DFT results

1. orthorhombic VTi3Si8 (space group #21), (001) biaxial strain, ε = +2%: PBEsol d_max from Ti to its first coordination shell 2.808 Å, lattice strain perpendicular to the (001) planes -0.665 %
2. orthorhombic TiHfPb2O6 (space group #25), -2% [010] uniaxial strain: PBEsol d_max from Ti to its first coordination shell 2.040 Å, ⟨ε⊥⟩ 0.761 %
3. TiO2(B) (space group #12), +1.5% [010] uniaxial strain: PBEsol d_max from Ti to its first coordination shell 2.112 Å, ⟨ε⊥⟩ -0.439 %
4. orthorhombic TiHfO4 (space group #31), (010) biaxial strain, ε = -1.2%: PBEsol d_max from Ti to its first coordination shell 1.982 Å, lattice strain perpendicular to the (010) planes 1.364 %
5. ZrTiNbN3 (space group Imm2), -1.6% biaxial strain in the (001) plane: PBEsol d_max from Ti to its first coordination shell 2.171 Å, lattice strain perpendicular to the (001) planes 1.282 %
6. monoclinic TiZrSiGe (space group #6), +1.6% [010] uniaxial strain: PBEsol d_max from Ti to its first coordination shell 2.888 Å, ⟨ε⊥⟩ -0.485 %
7. monoclinic TiHfSi2 (space group #11), -0.8% [001] uniaxial strain: PBEsol d_max from Ti to its first coordination shell 2.811 Å, ⟨ε⊥⟩ 0.230 %
8. HfTiNb2N4 (space group P2/m), -0.5% uniaxial strain along [001]: PBEsol d_max from Ti to its first coordination shell 2.141 Å, ⟨ε⊥⟩ 0.153 %
9. orthorhombic HfTi2CN2 (space group #44), -1% [100] uniaxial strain: PBEsol d_max from Ti to its first coordination shell 2.204 Å, ⟨ε⊥⟩ 0.227 %
10. TiMoSi4 (space group F222): PBE d_max from Ti to its first coordination shell 3.201 Å
11. TiPt3Se8 (space group C2/m), +1.2% biaxial strain in the (100) plane: r2SCAN+D3(BJ) d_max from Ti to its first coordination shell 2.587 Å, lattice strain perpendicular to the (100) planes -2.278 %
12. monoclinic TiZr2HfSi4 (space group #6), (001) biaxial strain, ε = +3%: PBE d_max from Ti to its first coordination shell 2.878 Å, lattice strain perpendicular to the (001) planes -2.352 %